* a-InGaZnO (In:Ga:Zn = 3:2:1), O atom (bonded to 2 In and 1 Ga; to 2 In, 1 Ga and 1 Zn without the defect; 3.51 Å from the defect) at interstitial H (charge +1; as a hydroxyl; nearest metals Zn at 2.4 Å, Ga at 2.5 Å, Zn at 2.5 Å, In at 2.9 Å and In at 3.1 Å): HSE06 on r²SCAN geometries (remark: such values missed their lab check; a learned potential made the glass) ¹⁷O NMR quadrupolar coupling parameter C_Q 4.20 MHz
* ordinary Ge-Ge bond near the interface between GeO2 and Ge(001) (model 2), 0.0 Å into the Ge from interface 1, total charge 0, reaction: Ge-Ge + HF → Ge-F + H-Ge: HISS + transition-state theory with a kT/h prefactor (remark: one path at one site in one model; may include a change elsewhere in the stack; the products have a lower arrangement; not checked against measurements) base-10 logarithm of the reverse rate constant (s⁻¹) including zero-point energy at 125 °C -2.4, base-10 logarithm of the reverse rate constant (s⁻¹) including zero-point energy at 400 °C 4.1
* Ni diffusion along the [1-210] symmetric tilt boundary with a (10-12) boundary plane in hcp Ru: RPBE (remark: the same calculation in r2SCAN missed its lab check) migration energy of the Ni–vacancy pair on Ru sites along [1-210] 2.35 eV, migration energy of the Ni–vacancy pair on Ru sites along [10-1-1] 2.44 eV, migration activation energy Em of interstitial(cy) Ni parallel to [1-210] 0.70 eV
* an O vacancy near the interface of SiO2 on the polar faces of Al0.25Ga0.75N, 1.1 Å into the amorphous SiO2 from interface 2, the N face, (000-1), of Al0.25Ga0.75N against SiO2, total charge 0, reaction: Si-Si + H2 → Si-H + H-Si: HSE06 + transition-state theory with a kT/h prefactor (remark: one path at one site in one model; not checked against measurements) log10(k_forward [s⁻¹]), ZPE included, at 125 °C -19.2, log10(k_forward [s⁻¹]), ZPE included, at 400 °C -5.8, base-10 logarithm of the reverse rate constant (s⁻¹) including zero-point energy at 125 °C -8.9, base-10 logarithm of the reverse rate constant (s⁻¹) including zero-point energy at 400 °C 0.2
* alpha-GeSe, substitutional Nb impurity at the Ge site: r²SCAN+rVV10 (remark: the spin is unsure) on-site magnetic moment of Nb in the +1 charge state, integrated over the PAW sphere 1.35 μB, on-site magnetic moment of Nb in the 0 charge state, integrated over the PAW sphere 1.75 μB, on-site magnetic moment of Nb in the -1 charge state, integrated over the PAW sphere 1.32 μB, on-site magnetic moment of Nb in the -2 charge state, integrated over the PAW sphere 0.66 μB
* clean hexagonal La2O3(0001) surface after substitution of 1.7 O nm⁻² by 2 F each, reaction O(surface) + F2(g) → 2 F(surface) + 1/2 O2(g), 1.20 nm² cell: rev-vdW-DF2//r²SCAN+rVV10 (remark: not checked against measurements) mean ΔE_rxn from zero up to this coverage -5.39 eV
* (101)-oriented alpha-cristobalite SiO2 with 4.9 Q3 Si-OH surface sites per nm², band of the Si-O stretch of OH bonded to Hf and Si (one mode per cell) at the reacting site before the step O-HfCl3* + MeOH → O-HfCl2(OMe)* + HCl (earlier: HfCl4 binds at O-H and loses Cl as HCl), 1.6 nm² cell: PBEsol (remark: such values missed their lab check in r2SCAN+rVV10; less sure, as it couples to atoms that were held) harmonic vibrational frequency 809 1/cm
* amorphous In-Zn oxide (In:Zn = 1:1), Zn atom (neighbours O at 1.92, 1.93, 1.99 and 2.10 Å; nearest metal Zn at 2.98 Å), defect-free, quenched sample 5: LAK ΔSCF on r²SCAN geometries (remark: not checked against measurements; a learned potential made the glass) Zn 2p core-level binding energy shift relative to the Zn average in the defect-free film -0.25 eV
* H/Si(100)-(2×1) at 1 ML coverage (one H on each dimerized Si), band of the symmetric C-H stretch of CH3 bonded to C (6 modes per cell) at the reacting site after the step Si-H* + Mo(NtBu)2(NMe2)2 → Si-Mo(NtBu)2(NMe2)* + HNMe2, 1.2 nm² cell: rev-vdW-DF2 (remark: the product may have lower forms) intensity-weighted centroid of the harmonic frequencies 2938 1/cm
* SiC (F-43m, no. 216), Ni_Si substitutional defect at a 90° Shockley partial with Si core, Burgers vector 1/6⟨112⟩, line along ⟨110⟩, glide plane (111), core structure: glide set, with the double-period reconstruction, one defect per 12.3 Å of line: r2SCAN (remark: this method missed its lab check in Si) defect–dislocation interaction energy at EF = Eg/2 above the VBM, attraction counted as positive, charge 0 at the core and -1 in bulk 2.49 eV, defect–dislocation binding energy for q = +2, positive for attraction 3.26 eV, defect–dislocation binding energy for q = +1, positive for attraction 2.75 eV, defect–dislocation binding energy for q = 0, positive for attraction 2.49 eV, defect–dislocation binding energy for q = -1, positive for attraction 1.92 eV
* amorphous InGaZnO4, metal atom (of those within 4 Å) whose 1s level changes most at an O vacancy (charge +2): LAK ΔSCF on r²SCAN geometries (remark: not checked against measurements; a learned potential made the glass; without the cell's charged background, about 0.2 eV higher per unit of positive charge; some sites include a lasting rearrangement of the glass) mean Zn 2p core-level binding-energy shift over the 23 sites bonded to 4 O (relative to the Zn mean in the defect-free film) 0.36 eV
* CH3CHCHC adsorbed on Al/Cu-terminated η2-CuAl (001) (b < c < a axis convention): optB88-vdW//rev-vdW-DF2 (remark: the same calculation in rev-vdW-DF2 missed its lab check) formation energy w.r.t. CH4(g) + H2(g) 4.25 eV
* bare anatase-phase TiO2 (101) substrate, C atom (in C9H21O3Ti; bonded to H, O and 2 C; C-O 1.41 Å, C-C 1.52 Å) of the adsorbed product of the step Ti(OiPr)4 → Ti(OiPr)3* + OiPr*, coverage 0.86 per nm²: HSE06 ΔSCF on r²SCAN+rVV10 geometries (remark: not checked against measurements; the product may have lower forms) core-level C 1s binding-energy shift (relative to C bonded to H, O and 2 C in gaseous Ti(OiPr)4) 0.80 eV
* clean Mo(110) + 28.6 H/nm², recoil ejection of H from the surface, kick along the outward normal to the H atom, which has 1 H-Mo bond to the surface and is outermost, 0.84 nm² cell at 0 K: r²SCAN molecular dynamics (remark: this method missed its lab check on differences between elements' cohesive energies) critical recoil energy 2.76 eV, threshold recoil energy / frozen-atom removal energy 1.02
* individual Pd atom on the (0001) surface of Zr: RPBE (remark: the same calculation in r2SCAN+rVV10 missed its lab check on metal adatoms; the program warned about an electronic state; the slab's magnetism may be an artefact) adatom adsorption energy, E_ads = E(slab+atom) − E(slab) − E(atom) -4.345 eV
* PbF2 (β polymorph), (111) surface, reaction Pb(Me2amd)2* → Pb vacancy + Pb(Me2amd)2(g) (Me2amd = N,N'-dimethylacetamidinate) at a top Pb atom (originally bonded to 7 F), 1.35 nm² cell: ωB97M-V//r²SCAN+rVV10 (remark: not checked against measurements; may include a rearrangement of the surface; the vacancy's form may be peculiar to r2SCAN+rVV10) desorption energy (E_des) of the etch product 1.95 eV